Calculated properties

CaScAsO (Pmma), P substituting for O, 1 in 8; r2SCAN+D3(BJ)-ATM; substitution energy: 7.0 eV
Cu4In (C2/c), substitutional Mg impurity at the In site, 1 in 6; HISS; density of states within about 0.4 eV of the Fermi level: 0.217 states/eV per atom
CdIn2SnAs3P (Cm); DFT-r2SCAN; volume: 28 Å³/atom
Mo2CoB2 (Immm), (100) surface, 9.4 Å film; DFT (LDA); density of states within about 0.2 eV of the Fermi level: 0.591 states/eV per atom
YTi2Ir2 (I4/mmm); SevenNet-l3i5 (machine-learned potential) (remark: doubtful: it relaxed to a cell whose proportions differ from the given one's by over 8%); shear modulus (Hill average): 11.70 GPa; Young's modulus (Hill average): 34.11 GPa; elastic constant C11: 140.7 GPa; elastic constant C12: 121.5 GPa; elastic constant C13: 154.6 GPa; elastic constant C33: 217.1 GPa
LaYO2Te (I4mm), (100) surface, 8.0 Å film; DFT-HSE06; calculated band gap: 1.8 eV
Mo5WAl8 (Amm2); PET-MAD-S 1.6 (machine-learned potential); formation energy: -0.2 eV/atom
Nb3V3Pt2 (R32); vdW-DF; density of states within about 0.2 eV of the Fermi level: 1.494 states/eV per atom